Q: What does PBEsol give for HfTeF2 (R3m)?
A: The θ_D^el is 302.8 K.